Simulation summary

crystal	symmetry	case	method	remark	result
monoclinic zirconium dioxide	P2₁/c, #14	La-vacancy pair (La(Zr)–Vac(O)), ground-state structure at each charge state q	DD-r2SCAN	not checked against measurements	charge-state +1 relaxation volume, Fermi level pinned to the valence band edge 7.3 Å3; defect relaxation volume in charge state +1 at EF = E_CBM 7.6 Å3; strain derivative of the defect formation energy, dE_f/dε, for biaxial tension in the (001) plane, q = +1, EF at the VBM -105 meV/%; strain sensitivity of the charged-state formation energy at the VBM, q = +1, uniaxial tensile stress along [100], signed per unit tensile strain 2 meV/%
zinc-blende boron arsenide	-	Co in an interstitial position (Coᵢ), minimum-energy geometry along the jump path	DFT (r2SCAN)	not checked against measurements	charge-state +1 relaxation volume, Fermi level pinned to the valence band edge 10.6 Å3; defect relaxation volume in charge state +1 at EF = E_CBM 9.4 Å3
monoclinic hafnia	-	Ba-Ta pair (Ba(Hf)–Ta(Hf)), ground-state structure at each charge state q	hybrid DFT (HSE06)	not checked against measurements	charge-state -1 relaxation volume, Fermi level pinned to the valence band edge 16.8 Å3; defect relaxation volume in charge state -1 at EF = E_CBM 16.7 Å3; strain derivative of the defect formation energy, dE_f/dε, for biaxial tension in the (001) plane, q = -1, EF at the VBM -324 meV/%; strain sensitivity of the charged-state formation energy at the VBM, q = -1, uniaxial tensile stress along [100], signed per unit tensile strain -146 meV/%
zinc-blende gallium phosphide	-	Rh dopant on a Ga site (Rh(Ga)), ground-state structure at each charge state q	DD-r2SCAN	not checked against measurements	charge-state +1 relaxation volume, Fermi level pinned to the valence band edge -3.3 Å3; defect relaxation volume in charge state +1 at EF = E_CBM -6.1 Å3; min. slope of formation energy vs. (001) biaxial tensile strain across orientational variants of the defect, q = +1, EF = VBM -16 meV/%; upper bound over defect orientations of the formation energy change per unit tensile biaxial strain in the (001) plane, charge +1, Fermi level at VBM 40 meV/%; strain derivative of the defect formation energy for uniaxial stress along [110] (tensile strain positive), charge state +1, EF at the VBM, minimum over defect orientations -44 meV/%; formation energy change per unit tensile strain under [110] uniaxial stress, highest value over orientations, q = +1, EF at the valence band maximum 28 meV/%
Co	Fm-3m	S trapped at a vacancy, ferromagnetic, S next to 12 Co	RPBE	rough, from a coarse k-mesh	relaxation volume ΔV_rel 1.0 Å3
zinc-blende indium phosphide	F4̄3m, #216	Sn-vacancy pair (Sn(In)–Vac(In)), ground-state structure at each charge state q	DFT (r2SCAN)	-	charge-state -2 relaxation volume, Fermi level pinned to the valence band edge -21.8 Å3; defect relaxation volume in charge state -2 at EF = E_CBM -49.2 Å3; min. slope of formation energy vs. (001) biaxial tensile strain across orientational variants of the defect, q = -2, EF = VBM 78 meV/%; upper bound over defect orientations of the formation energy change per unit tensile biaxial strain in the (001) plane, charge -2, Fermi level at VBM 88 meV/%; strain derivative of the defect formation energy for uniaxial stress along [110] (tensile strain positive), charge state -2, EF at the VBM, minimum over defect orientations 35 meV/%; formation energy change per unit tensile strain under [110] uniaxial stress, highest value over orientations, q = -2, EF at the valence band maximum 44 meV/%
cubic zinc telluride	-	P dopant on a Te site (P(Te)), ground-state structure at each charge state q	hybrid DFT (HSE06)	not checked against measurements	charge-state -1 relaxation volume, Fermi level pinned to the valence band edge -21.1 Å3; defect relaxation volume in charge state -1 at EF = E_CBM -38.6 Å3; strain derivative of the defect formation energy, dE_f/dε, for biaxial tension in the (001) plane, q = -1, EF at the VBM 58 meV/%; strain sensitivity of the charged-state formation energy at the VBM, q = -1, uniaxial tensile stress along [110], signed per unit tensile strain 28 meV/%
anatase titanium dioxide	I4₁/amd, #141	N-Y pair (N(O)–Y(Ti)), ground-state structure at each charge state q	DD-r2SCAN	the pair may not be bound; not checked against measurements	charge-state -2 relaxation volume, Fermi level pinned to the valence band edge 18.7 Å3; defect relaxation volume in charge state -2 at EF = E_CBM 19.1 Å3; strain derivative of the defect formation energy, dE_f/dε, for biaxial tension in the (001) plane, q = -2, EF at the VBM -273 meV/%; strain derivative of the defect formation energy for uniaxial stress along [100] (tensile strain positive), charge state -2, EF at the VBM, minimum over defect orientations -127 meV/%; formation energy change per unit tensile strain under [100] uniaxial stress, highest value over orientations, q = -2, EF at the valence band maximum -92 meV/%
periclase (magnesium oxide)	-	Ga-vacancy pair (Ga(Mg)–Vac(Mg)), ground-state structure at each charge state q	hybrid DFT (HSE06)	not checked against measurements	relaxation volume ΔV_rel of the 0 charge state -0.1 Å3
rhodium silicide	Pnma, #62	P in an interstitial position (Pᵢ), other low-energy position, P in place of a host Si pushed off-site, P neighbors Rh ×6 and Si ×1, P offset 0.21 Å from the nearest regular Si lattice site	DFT (r2SCAN)	rough, from a coarse k-mesh	relaxation volume ΔV_rel 14.9 Å3
α-aluminum oxide	R3̄c, #167	Hf-Zn pair (Hf(Al)–Zn(Al)), ground-state structure at each charge state q	hybrid DFT (HSE06)	not checked against measurements	charge-state -1 relaxation volume, Fermi level pinned to the valence band edge 17.5 Å3; defect relaxation volume in charge state -1 at EF = E_CBM 9.3 Å3
alpha-germanium	-	Os substitutional (Os(Ge)), ground-state structure at each charge state q	DFT (r2SCAN)	-	relaxation volume ΔV_rel of the 0 charge state -3.1 Å3; slope of the defect formation energy versus biaxial strain in the (001) plane (tensile positive) for charge state 0 18 meV/%; dE_f/dε (uniaxial stress ∥ [110], tensile ε > 0, q = 0) 9 meV/%
quartz (silica)	P3₂21, #154	C-Ga pair (C(O)–Ga(Si)), ground-state structure at each charge state q	hybrid DFT (HSE06)	not checked against measurements	relaxation volume ΔV_rel of the 0 charge state -7.2 Å3
ZB gallium arsenide	-	Ag in an interstitial position (Agᵢ), minimum-energy geometry along the jump path	DFT (PBEsol)	a rival form or path lies close; the same calculation in r2SCAN missed its lab check	charge-state +1 relaxation volume, Fermi level pinned to the valence band edge 17.5 Å3; defect relaxation volume in charge state +1 at EF = E_CBM 34.6 Å3
cubic yttria	Ia3̄, #206	Al-Zr pair (Al(Y)–Zr(Y)), ground-state structure at each charge state q	DFT (r2SCAN)	not checked against measurements	charge-state +1 relaxation volume, Fermi level pinned to the valence band edge -15.7 Å3; defect relaxation volume in charge state +1 at EF = E_CBM -11.3 Å3; min. slope of formation energy vs. (001) biaxial tensile strain across orientational variants of the defect, q = +1, EF = VBM 128 meV/%; upper bound over defect orientations of the formation energy change per unit tensile biaxial strain in the (001) plane, charge +1, Fermi level at VBM 162 meV/%; strain derivative of the defect formation energy for uniaxial stress along [110] (tensile strain positive), charge state +1, EF at the VBM, minimum over defect orientations -18 meV/%; formation energy change per unit tensile strain under [110] uniaxial stress, highest value over orientations, q = +1, EF at the valence band maximum 121 meV/%
Si2N2O	Cmc21	B on Si's site next to B on Si's site, in its lowest form at each charge	DD-r2SCAN	the pair may not be bound; not checked against measurements	charge-state -2 relaxation volume, Fermi level pinned to the valence band edge -12.8 Å3; defect relaxation volume in charge state -2 at EF = E_CBM -33.1 Å3; strain derivative of the defect formation energy, dE_f/dε, for biaxial tension in the (001) plane, q = -2, EF at the VBM 190 meV/%; strain sensitivity of the charged-state formation energy at the VBM, q = -2, uniaxial tensile stress along [100], signed per unit tensile strain 39 meV/%
Ti2AlC	P63/mmc	F migration by the interstitial mechanism, at the highest saddle for diffusion within the (001) plane, F next to 1 Al and 1 Ti, host Al displaced off the lattice sites	DFT (r2SCAN)	rough, from a coarse k-mesh	relaxation volume ΔV_rel 5.3 Å3
zircon (ZrSiO₄)	-	F-P pair (F(O)–P(Si)), ground-state structure at each charge state q	hybrid DFT (HSE06)	the pair may not be bound; not checked against measurements	charge-state +2 relaxation volume, Fermi level pinned to the valence band edge 1.6 Å3; defect relaxation volume in charge state +2 at EF = E_CBM 10.4 Å3; strain derivative of the defect formation energy, dE_f/dε, for biaxial tension in the (001) plane, q = +2, EF at the VBM -40 meV/%; strain derivative of the defect formation energy for uniaxial stress along [100] (tensile strain positive), charge state +2, EF at the VBM, minimum over defect orientations -47 meV/%; formation energy change per unit tensile strain under [100] uniaxial stress, highest value over orientations, q = +2, EF at the valence band maximum 8 meV/%
A-type lanthana	-	Hf-vacancy pair (Hf(La)–Vac(La)), ground-state structure at each charge state q	DD-r2SCAN	not checked against measurements	charge-state -3 relaxation volume, Fermi level pinned to the valence band edge 4.3 Å3; defect relaxation volume in charge state -3 at EF = E_CBM 2.8 Å3
wurtzite BeO	P63mc	interstitial Sb, in the lowest form on its migration path	DFT (PBEsol)	a rival form or path lies close; not checked against measurements	charge-state -1 relaxation volume, Fermi level pinned to the valence band edge 35.3 Å3; defect relaxation volume in charge state -1 at EF = E_CBM 27.6 Å3
zircon-type hafnium silicate	-	Si-vacancy pair (Si(Hf)–Vac(Hf)), ground-state structure at each charge state q	DD-r2SCAN	not checked against measurements	charge-state -1 relaxation volume, Fermi level pinned to the valence band edge 5.6 Å3; defect relaxation volume in charge state -1 at EF = E_CBM 1.7 Å3
4H-silicon carbide	-	Al-Al pair (Al(Si)–Al(Si)), ground-state structure at each charge state q	DD-r2SCAN	the spin is unsure; not checked against measurements	relaxation volume ΔV_rel of the 0 charge state 7.2 Å3; slope of the defect formation energy versus biaxial strain in the (001) plane (tensile positive) for charge state 0 -117 meV/%; strain derivative of the defect formation energy for uniaxial stress along [100] (tensile strain positive), charge state 0, minimum over defect orientations -55 meV/%; highest slope of formation energy vs. tensile strain among defect orientations, uniaxial stress along [100], charge 0 -29 meV/%
CuAu-type In₀.₅Ga₀.₅As	-	Re dopant on a Ga site (Re(Ga)), ordered alloy, ground-state structure in each charge state	DD-r2SCAN	not checked against measurements	relaxation volume ΔV_rel of the 0 charge state -1.5 Å3; slope of the defect formation energy versus biaxial strain in the (001) plane (tensile positive) for charge state 0 9 meV/%; slope of the formation energy with tensile strain under uniaxial stress along [100] of the tetragonal cell, charge 0 5 meV/%
wurtzite ZnO	P63mc	Ta on Zn's site, in its lowest form at each charge	DD-r2SCAN	not checked against measurements	charge-state +3 relaxation volume, Fermi level pinned to the valence band edge 18.3 Å3; defect relaxation volume in charge state +3 at EF = E_CBM 25.8 Å3; strain derivative of the defect formation energy, dE_f/dε, for biaxial tension in the (001) plane, q = +3, EF at the VBM -285 meV/%; strain sensitivity of the charged-state formation energy at the VBM, q = +3, uniaxial tensile stress along [100], signed per unit tensile strain -78 meV/%